DFT results

Cs4I3F (Pm-3m) by PET-OMAD-S (machine-learned potential) → volume 50.9 Å³ per atom